Computed values

We ran HSE06 on SiGe in P-4m2 (biaxial ε∥ = +1%, (100) plane) and found that its calculated Eg is 0.97 eV. Experiment gives Si0.5Ge0.5 (alloy, amorphous) an optical gap of 1.45 eV (film, hydrogenated a-Si,Ge:H, about 50 at.% Ge, glow discharge, Tauc plot).
When TiNiAl4 in F222 is calculated with r2SCAN, the volume per atom is 14.8 Å³ per atom.
When NbRu5NiAl5 in I-4m2 is calculated with PBEsol, the bulk modulus B0 is 218 GPa.
When Ti6IrCo in I4/mmm is calculated with BEEF-vdW, the magnetic moment per atom is 0.11 Bohr magnetons per atom.